## sapphire (aluminium oxide), C_{Al}-Ge_{Al} complex, charge +1, spin 1/2, about C3 symmetry, nucleus: Al with 6 O at 1.79 to 2.16 Å, 3.14 Å from the atom with the most spin, mean of 3 alike
DD-PBE0 on HSE06 geometries results
quadrupole coupling constant CQ(²⁷Al): 6.90 MHz
local spin population from Voronoi analysis: 0.007 electrons

## bare β-Si3N4(0001), I atom (bonded to Si of the surface) of reacted SiH2I2 (split into H2ISi (on N and Si) and I (on Si)), coverage 0.67 per nm²
r2SCAN ΔSCF on r2SCAN+rVV10 geometries results
remark: its lab check passed, but had no case like this; the surface is metastable, as it has a lower form; other products may be lower
I 3d5/2 binding energy (referenced to the vacuum level of the adsorbate-free surface, calibrated to one measured line): 625.42 eV

## gaseous Se(iPr)2, name: diisopropylselenium
G0W0@ωB97X-D3(BJ)//ωB97X-D3(BJ) results
IE of occupied level 13, numbered from the top with degenerate levels merged: 19.4 eV

## ZnS:Mg (33.3 cat%), layered hexagonal structure with the layers fixed flat, zero stress, one Zn₃₂Mg₁₆S₄₈ special quasirandom structure (SQS)
r2SCAN meta-GGA results
remark: not checked against measurements
lattice constant a: 4.061 Å
cell parameter c: 5.650 Å